Calculated properties

Within r2SCAN meta-GGA, the 96 O atoms in amorphous InGaZnO4 (cooled at 3 K/ps) (defect-free, quenched sample 8) (remark: not checked against measurements; a learned potential made the glass) is found to have a site-averaged O 1s binding energy shift ΔE<sub>B</sub> without final-state effects for the 4 atoms with a first coordination shell of 2 Ga and 1 Zn, relative to the overall O average of 0.17 eV, a site-averaged O 1s binding energy shift ΔE<sub>B</sub> without final-state effects for the 3 atoms with a first coordination shell of 1 Ga and 2 Zn, relative to the overall O average of -0.07 eV, a site-averaged O 1s binding energy shift ΔE<sub>B</sub> without final-state effects for the 4 atoms with a first coordination shell of 1 Ga and 3 Zn, relative to the overall O average of -0.22 eV, a site-averaged O 1s binding energy shift ΔE<sub>B</sub> without final-state effects for the 3 atoms with a first coordination shell of 2 In and 1 Ga, relative to the overall O average of 0.11 eV, a site-averaged O 1s binding energy shift ΔE<sub>B</sub> without final-state effects for the 3 atoms with a first coordination shell of 2 In and 2 Ga, relative to the overall O average of -0.16 eV and an initial-state O 1s core-level shift (CLS) averaged over the 16 sites bonded to 2 In, 1 Ga and 1 Zn and referenced to the mean binding energy of all O sites of 0.18 eV.